Task: estimate the HSE06-D3//r2SCAN+rVV10 result for GaEt3 adsorbed on α-quartz SiO2(0001) with 9.7 geminal silanols per nm² (molecular adsorption, coverage 0.70 nm⁻²) (remark: the same calculation in r2SCAN+rVV10 missed its lab check).
Answer: ΔE_ads (negative means binding) -0.81 eV